Calculated properties

Compound  Space group  Theory  Result
Y5Cu2Al  I4/mcm  r²SCAN  interstitial electron count per f.u. 0.11
CrMnYO5  P21/c, monoclinic  r2SCAN+U  opposite-spin valence band edge below the VBM 1.35 eV; energy of the other spin channel's band edge above the conduction band minimum 2.13 eV
Mn2WTa3  P4/mmm, tetragonal  r²SCAN  electric field gradient (EFG) V_zz at tungsten nuclei 11.4 ×10²¹ V/m²; asymmetry parameter η of the W EFG tensor 0.00; electric field gradient (EFG) V_zz at manganese nuclei -1.58 ×10²¹ V/m²; asymmetry parameter η of the Mn EFG tensor 0.00; unsigned quadrupole coupling constant (QCC) of Mn 12.6 MHz; Mn NQR frequency ν_NQR (highest line) 3.78 MHz
BiLa6Sb3Te2  C2/m, monoclinic  r2SCAN+rVV10  mean energy of the filled tellurium 5s states measured from the Fermi level -12.00 eV; occupation n_5p per Te atom 4.5; mean energy of the filled tellurium 5p states measured from the Fermi level -3.76 eV